First-principles data

| Formula | Space group | Case | Theory | Remark | Result |
|---|---|---|---|---|---|
| heavily In-doped Si3Ge (P-4m2) with 1.04% substitution on the Si sublattice (3.8×10²⁰ cm⁻³) | - | ordered alloy, periodic array of neutral dopants, site beside 2 Si and 2 Ge, at the undoped r2SCAN lattice, site symmetry mm2, no spin-orbit coupling | TASK on r²SCAN geometries | the same calculation in HSE06 missed its lab check; another form is close in energy, and other methods may prefer it | optical effective mass of the valence-band holes 0.323 m_e; unscreened plasma frequency 1.27 eV |
| surface-fluorinated wurtzite ZnO(10-10), θ(F) = 11.9 nm⁻² | - | reaction Zn(TMEDA)* + 2 F* → Zn vacancy + ZnF2(TMEDA)(g) (TMEDA = tetramethylethylenediamine) at a top Zn atom (originally bonded to 4 F and 1 O), lateral cell area of 1.34 nm² | RPBE//r²SCAN+rVV10 | not checked against measurements; a state may be metastable; the surface is metastable, as it has a lower form | etch product desorption energy 0.20 eV |
| reaction MoOCl4* + Si* → MoOCl3* + SiCl* on Si-terminated hexagonal MoSi2(10-11) | - | - | RPBE//rev-vdW-DF2 | - | transition-state energy relative to the separately adsorbed reactants 0.65 eV |
| clean Ru(0001) | - | surface Ru atom (bonded to 9 Ru, and to Cl of the adsorbate; level with the adsorbate-free surface's top heavy atom; one of 5 alike) beside the adsorbed product of the step SiH2Cl* → SiH2* + Cl* (earlier: SiH2Cl2 dissociates at its bond to Cl), coverage 0.99 × 10¹⁴ cm⁻² | RPBE ΔSCF on r²SCAN+rVV10 geometries | its lab check passed, but had no case like this; two H had left the Si atom beforehand, which the equation doesn't show; the product may have lower forms | binding energy Eb of the ruthenium 3d5/2 level with respect to the Fermi energy after calibration to one experimental line 279.74 eV; XPS chemical shift of Ru 3d5/2 from the substrate component -0.26 eV |
| gaseous FeBr(CO)2 | - | name: bromodicarbonyliron | r²SCAN-D4//ωB97X-D3(BJ) | not checked against measurements; a ground state's spin is unsure | VIE 8.42 eV; adiabatic ionisation potential (AIP) 8.21 eV; EA_vert 1.97 eV; EA (adiabatic) 2.57 eV |
| 4H-SiC | P63mc | B on C's site, on the quasi-cubic site of C, net spin 1 μB at charge 0 and 0 μB at charge -1 | DD-r²SCAN | such values missed their lab check | luminescence band width at 0 K for capture of an electron by the defect with charge 0 0.45 eV |
| α-cristobalite SiO2(101) with 4.9 F per nm² | - | etch step (*O)2SiF2 + CHF3(g) → (*O)SiF3 + *OCHF2 (CHF3 breaking the Si-O back bond; once the site has reacted with 1 HF), 1.63 nm² cell | HSE06-D3(BJ)//r²SCAN+rVV10 with a CCSD(T) cluster correction | r2SCAN+rVV10 missed its lab check on barriers | barrier height ΔE‡ above the adsorbed pre-reaction complex 2.99 eV; transition-state energy relative to the separated reactants 2.80 eV; reverse barrier 2.61 eV; effective barrier (largest energy rise from an earlier to a later state along the pathway) 2.99 eV |
| layered hexagonal (held flat) AlN with Sc on 50% of the cation sites | - | clamped to the wurtzite phase's (0001) plane at +2% biaxial strain, one quasi-random Al24Sc24N48 cell | r²SCAN+rVV10 | - | effective coordination number of Al 4.3; mean bond length around Al 1.963 angstrom; effective coordination number of Sc 4.8; mean bond length around Sc 2.111 angstrom; effective coordination number of N 4.4; mean bond length around N 2.029 angstrom |
| amorphous InGaZnO4 | - | O atom (bonded to 1 In, 1 Ga and 1 Zn; 3.42 Å from the defect) at interstitial H (charge -1; as a hydroxyl; nearest metals Zn at 2.2 Å, Zn at 2.3 Å, Ga at 2.4 Å, In at 2.7 Å and In at 3.0 Å) | LAK on r²SCAN geometries | such values missed their lab check; a learned potential made the glass; it may ionize in a larger cell; metals trap two of the electrons, and in HSE06 such forms are almost never as stable as charge +1; includes a lasting rearrangement of the glass | ¹⁷O quadrupole coupling constant (C_Q) 3.90 MHz |
| a-In2O3 | - | O atom (bonded to 4 In; 3.36 Å from the defect) at an O vacancy (charge +2; the missing O was bonded to 3 In; nearest metals In at 2.5 Å, In at 2.9 Å, In at 3.2 Å, In at 3.6 Å and In at 3.8 Å) | HSE06 on r²SCAN geometries | such values missed their lab check; a learned potential made the glass; includes a lasting rearrangement of the glass | ¹⁷O quadrupole coupling constant (C_Q) -2.82 MHz |
| Zr(NEtMe)4 adsorbed on bare bixbyite Y2O3(111) | - | adsorbed without dissociation, 0.52/nm² | rev-vdW-DF2//r²SCAN+rVV10 | not checked against measurements | E_ads (negative for stable adsorption) -2.83 eV |
| WN (tungsten mononitride) | Pm-3m | Si_i diffusion | optB86b-vdW on r²SCAN geometries | not checked against measurements; a structure wasn't relaxed in its final electronic state | migration barrier in all three dimensions 6.66 eV; solution energy at the highest saddle point, relative to bulk Si 6.16 eV |
| the aqueous cleavage of the Ge-H bond of GeH(GeH3)F-H (a cluster model of germanium) by HF | - | 3 further explicit waters, etchant at 1 mol/L, associative path | ωB97M-V/SMD//B3LYP-D4 | this method missed its lab check; ωB97M-V's barriers for Ge and SiGe are far above those from measured etch rates | gas-phase electronic component of the free-energy barrier at 25 °C 107.4 kJ/mol; solvation contribution to the Gibbs free energy of activation (implicit solvent, 25 °C) -24.7 kJ/mol; ZPE contribution to ΔG‡ at 25 °C -5.2 kJ/mol; thermal contribution to the activation enthalpy (excluding zero-point energy) at 25 °C 2.0 kJ/mol; −TΔ‡S (25 °C) 47.1 kJ/mol |
| rupture of the Si–O bond of the HSQ model compound SiH2(OH)–OSiH3 by the F⁻ anion in aqueous media | - | extra explicit waters: 3, etchant: 1 M, mechanism: associative | LC-ωPBE-D3(BJ)/SMD//B3LYP-D4 | this method missed its lab check; the change with temperature is unreliable; rough, as its top isn't a saddle | log₁₀(k_TST/s⁻¹) per bond (80 °C, [etchant] = 1 M) 0.8 |
| I in place of one Al atom in the top plane of the Al/Sc-terminated Al3Sc(111) surface | - | I relaxes off the site | rev-vdW-DF2 | this method missed its lab check on pure metals | I-for-Al substitutional energy with μ(I) = E(HI, gas) − ½E(H2, gas) and μ(Al) = E(solid Al) per atom -0.99 eV; impurity segregation energy, E(this site) − E(same site type 4.9 Å deep) -2.86 eV |
| Pca2_1 HfO2 (010) slab in vacuum (8 cation layers) | - | polar axis [001], H2O-covered surfaces (2 H2O/26 Å² each) | r²SCAN+rVV10 | not checked against measurements | mean interplanar spacing of cation planes 1 and 2 over both film surfaces, indexed from each surface inwards 2.300 angstrom; mean interplanar spacing of cation planes 2 and 3 over both film surfaces, indexed from each surface inwards 2.686 angstrom; mean interplanar spacing of cation planes 3 and 4 over both film surfaces, indexed from each surface inwards 2.325 angstrom; mean interplanar spacing of cation planes 4 and 5 over both film surfaces, indexed from each surface inwards 2.687 angstrom |
| amorphous indium gallium zinc oxide with an atomic ratio of In:Ga:Zn = 3:2:1 | - | Ga atom (bonded to 4 O; to 5 O without the defect; 2.41 Å from the defect) at an O vacancy (charge 0; the missing O was bonded to 2 In and 2 Ga; nearest metals In at 2.1 Å, In at 2.1 Å, Ga at 2.1 Å, Ga at 2.4 Å and In at 3.5 Å) | r2SCAN | not checked against measurements; a learned potential made the glass; with the core hole its sign may differ | Ga 1s binding energy shift in the initial-state approximation, relative to the Ga mean in the pristine film 0.00 eV; initial-state gallium 1s core-electron binding energy minus that of the same atom without the defect 0.03 eV |
| amorphous In-Ga-Zn oxide (In:Ga:Zn = 2:2:1) | - | O atom (bonded to 2 In and 1 Ga; 3.26 Å from the defect) at interstitial H (charge +1; as a hydroxyl; nearest metals In at 2.3 Å, Ga at 2.6 Å, In at 2.6 Å, In at 2.7 Å and Ga at 2.9 Å) | r2SCAN | such values missed their lab check; a learned potential made the glass | ¹⁷O quadrupole coupling constant (C_Q) 5.64 MHz; quadrupole asymmetry parameter η 0.23 |
| single adsorbed P atom on Si-terminated PtSi(011), cell axes ordered b < a < c | - | - | rev-vdW-DF2 | this method missed its lab check | ΔEf [PH3(g)/H2(g) reference] -0.23 eV |
| interstitial hydrogen in amorphous indium gallium zinc oxide (In:Ga:Zn = 4:1:1) | - | charge state q = -1, hydrogen forming 1.82 and 2.12 Å bonds to In and a bond of 2.24 Å to Zn, with its nearest O at 2.36 Å | r2SCAN | a learned potential made the glass; this method's wavenumbers just missed their lab check | frequency of the highest harmonic H mode 1598 cm⁻¹; QTAIM charge of H -0.47 e |
| one Ca atom on free-standing monolayer 1H-MoS2 with two neighbouring S vacancies in the upper face | - | - | r²SCAN+rVV10 | not checked against measurements | top-to-bottom penetration barrier (Eb) from the as-landed adsorbed state 6.03 eV; penetration barrier from below, relative to the landing site 5.27 eV |
| bond scission of adsorbed Al(CH3)3Br that gives Al(CH3)2Br* and CH3* on the Al-terminated (110) surface of Al3Ti | - | - | harmonic transition-state theory on rev-vdW-DF2 | this method missed its lab check on barriers; an adsorbate has partly split; only an estimate, as no saddle converged; further bonds break past the saddle | log10 of the reverse reaction rate per site in s⁻¹ at unit coverages and 300 °C 6.3 |
| HfSi (hafnium monosilicide) | Pnma | (011) face, outer planes as cut: Si2/Hf2/Hf2/Si2 at depths of 0.0/0.8/1.6/2.4 Å, axes: 6.9 × 3.8 × 5.2 Å | optB88-vdW//rev-vdW-DF2 | not checked against measurements | work function φ 4.53 eV |
| reaction Ni(CH3CH(CH2)CH3)(tmeda)Cl* → Ni(tmeda)Cl* + CH3CH(CH2)CH3* on Al/Ni-terminated NiAl(110) | - | tmeda: tetramethylethylenediamine | rev-vdW-DF2 | this method puts whole depositions too far uphill | reaction energy relative to isolated adsorbed species, without coadsorbate interactions -0.83 eV |
| aqueous conversion of [Zn(C3H5O3)(H2O)5]⁺ (octahedral, singlet, ligand bound by 1 carboxyl O, protonated at alcohol O) to [Zn(C3H5O3)(H2O)4]⁺ (octahedral, singlet, ligand bound by 1 alcohol OH and 1 carboxyl O, protonated at coordinated alcohol O) | - | balanced by liquid water; ligand, in any protonation state: L-lactate | PBE0-D3(BJ)/SMD//B3LYP-D4 with no outer waters | not checked against measurements | standard ΔG at 25 °C -6.4 kJ/mol |
| electron-induced dipolar dissociation of gaseous AuF3 into F⁻ and AuF2⁺ | - | - | PBE0-D3(BJ)//ωB97X-D3(BJ) | not checked against measurements | 0 K thermochemical threshold energy 10.38 eV |
| gaseous TiClBr | - | name: bromochlorotitanium | r²SCAN-D4//ωB97X-D3(BJ) | not checked against measurements; a ground state's spin is unsure; the ion may have a lower form | EA (adiabatic) 1.45 eV; anion vertical detachment energy 1.69 eV |
| gas-phase reaction [ZnMe(SH)]2 → 2 ZnMe(SH) | - | - | ωB97M-V//PBE0-D3(BJ) | not checked against measurements | dissociation enthalpy ΔH at 298 K 73.7 kJ/mol; ΔrG (298 K, 1 bar) 24 kJ/mol; ΔrG (500 K, 1 bar) -12 kJ/mol; ΔrG (700 K, 1 bar) -47 kJ/mol |
| amorphous indium gallium zinc oxide with an atomic ratio of In:Ga:Zn = 5:1:3 | - | O atom (bonded to 2 In, 1 Ga and 1 Zn; 3.21 Å from the defect) at an O vacancy holding one H (charge +1; as H on metal; the missing O was bonded to 3 In and 1 Zn; nearest metals In at 1.9 Å, In at 2.5 Å, In at 2.5 Å, Zn at 2.6 Å and In at 3.3 Å) | r2SCAN | not checked against measurements; a learned potential made the glass; includes a lasting rearrangement of the glass; without the cell's charged background, about 0.2 eV higher per unit of positive charge; with the core hole its sign may differ | O 1s binding energy shift in the initial-state approximation, relative to the O mean in the pristine film 0.16 eV; initial-state oxygen 1s core-electron binding energy minus that of the same atom without the defect -0.24 eV |
| LiF(100) slab | - | reaction Li* + F* + HCOOH(g) → Li vacancy + Li(HCOO)(g) + HF(g) at a top Li atom (originally bonded to 5 F), lateral cell area of 1.18 nm² | r²SCAN+rVV10 | this method missed its lab check on which materials etch | overall reaction energy per removed atom 3.74 eV |
| fluorite-type PtAl2 | Fm-3m | (001) top surface, current along [110], single crystal with fully diffuse surfaces | r²SCAN + a Boltzmann size-effect model | not checked against measurements; its bulk resistivity comes from a calculation that missed its lab check | resistivity of a 5 nm wide square wire at 295 K 23.8 μΩ·cm; resistivity of a 10 nm wide square wire at 295 K 15.0 μΩ·cm; resistivity of a 20 nm wide square wire at 295 K 10.7 μΩ·cm |
| forward reaction of the aqueous equilibrium HF + [BF2(OH)2]⁻ ⇌ H2O + [BF3(OH)]⁻ | - | un-ionized molecules at 1 M in pure water, without explicit solvation | PBE0-D3(BJ)/SMD//B3LYP-D4 | ωB97M-V favors borates' fluorination far too much, to judge by measurements; the continuum hydrates HF too weakly | free energy of reaction ΔGr (T = 25 °C) -51.0 kJ/mol |